(010) Au4InSn2 surface (#55), d_slab = 10.4 Å by DFT (PBEsol) → specific surface energy 0.71 J/m2
Sn2Si4C5Ge (#3), neutral Si interstitial (Si_i), 24-atom cell, μ_i = μ_i(pure element) by DFT (PBEsol) → formation enthalpy 4.34 eV
FeC6Sn2N6 (P-3), sheet, 1 layer by HSE12s+SOC → ionization potential (IP) 6.71 eV
hexagonal perovskite Ba5Ta4O15, S substitutional on O (SO) (site 1 of 3), 1/15 substitution by r2SCAN meta-GGA → lattice constant c 11.97 Å, average distance from the impurity site to the 2 nearest atoms 2.456 Å, atomic volume change ΔΩ/Ω_0 5.286 %
ScAgSnS4 (#74), Se substitutional on S (SeS) (next to 1 Ag, 1 Sc and 2 Sn), 1/16 substitution by PET-MAD-S 1.6 (machine-learned potential) → substitution energy 0.25 eV
Na2Ga2GeSe6 (#43), Al substitutional on Ge (AlGe), 1/4 substitution by DFT-LDA (remark: doubtful: the moment doesn't fit the electron count, so bands are partly filled on this k-mesh) → net magnetic moment of the simulation cell (spin only) 0.679 μB, maximum site-projected spin moment 0.059 μB
ordered Ga0.25Al0.75P0.5As0.5 (#160), neutral vacancy on the Ga sublattice (VGa), supercell of 32 atoms by HSE06 hybrid DFT (remark: doubtful: the moment doesn't fit the electron count, so bands are partly filled on this k-mesh) → calculated largest E_g near the Fermi energy 1.115 eV, calculated HOMO-LUMO gap 0.000 eV, net magnetic moment of the simulation cell (spin only) 1.5 μB, maximum site-projected spin moment 0.312 μB
Sn5HgSe6 (C2/m), Bi substituting for Sn (site 1 of 3), 1 in 15 by HSE06 hybrid DFT → DOS near E_F (about ±0.4 eV) 0.153 states/eV per atom
(001) arsenopyrite-type FeAsSe surface, d_slab = 10.8 Å by EV93 → EA 4.47 eV
Ca2LaRuO6 (Pc), Na substituting for Ca (6-fold site), 1 in 8 by PBEsol+DMFT (remark: not the ground state) → maximum dynamically screened moment of a d shell in the paramagnetic state 2.226 μB, instantaneous d-shell moment (maximum over sites) 2.587 μB
Mg5CuZn4 (#123), neutral vacancy on the Cu sublattice (VCu), 40-atom cell, μ_i = μ_i(pure element) by HSE06 hybrid DFT (remark: doubtful: it includes the strain energy of another functional's geometry) → formation enthalpy 0.45 eV
clinopyroxene CoGeO3, neutral Ge on the Co site (GeCo) (site 2 of 2), 40-atom cell, μ_i = μ_i(pure element) by GAM (remark: doubtful: it includes the strain energy of another functional's geometry) → formation enthalpy -0.04 eV
LaPdGa2Si (#5), In substitutional on Si (InSi), 1/5 substitution by MS-B86bl (remark: doubtful: it includes the strain energy of another functional's geometry) → substitution energy 0.32 eV
Zr6RuTe2 (#157), Cl substitutional on Te (ClTe), 1/6 substitution by r²SCAN+D3(BJ)-ATM → DOS near E_F (about ±0.4 eV) 0.746 states/eV per atom
NiAl5 (P-3m1) by MACE-MPA-0 (machine-learned potential) (remark: without LO-TO splitting) → highest-frequency Γ mode without LO–TO splitting 302 cm⁻¹
Ca2AlNbO6 (#14) by HSE06 hybrid DFT → minimum atomic pair distance r_min 1.908 Å